When a 3-atom manganese cluster supported on monolayer HfS2 in the 1T phase (lowest-energy 3D or upright configuration) is calculated with r2SCAN+rVV10 (remark: its magnetic state differs between methods), the shortest intracluster Mn–Mn distance is 2.66 Å, the min. distance to a surface sulfur atom is 2.35 Å, the cluster charge by Bader (QTAIM) partitioning is 1.73 e, the cluster net spin magnetic moment from Hirshfeld analysis is 3.9 μ_B and the adhesion energy of the cluster to the support, without cluster relaxation energy (positive = attractive) is 4.59 eV.

When a 4-atom Mn cluster on bare θ-TaN(0001), ending in Ta (lowest flat-lying form) is calculated with GGA-PBEsol, the shortest intracluster Mn–Mn distance is 2.31 Å, the min. distance to a surface tantalum atom is 2.51 Å, the cluster charge by Bader (QTAIM) partitioning is -0.50 e, the cluster net spin magnetic moment from Hirshfeld analysis is 0.4 μ_B and the adhesion energy of the cluster to the support, without cluster relaxation energy (positive = attractive) is 11.64 eV.

We ran r2SCAN+rVV10 on an adsorbed Mn3 cluster on an α-cristobalite SiO2(101) slab with areal densities of 2.4 nm⁻² for OSi(CH3)3 and 2.4 nm⁻² for OH (lowest-energy structure lying parallel to the surface) (remark: the flat form isn't level) and found that its shortest intracluster Mn–Mn distance is 2.78 Å, its min. distance to a surface hydrogen atom is 2.79 Å, its cluster charge by Bader (QTAIM) partitioning is 0.12 e, its cluster net spin magnetic moment from Hirshfeld analysis is 14.8 μ_B and its adhesion energy of the cluster to the support, without cluster relaxation energy (positive = attractive) is 0.38 eV.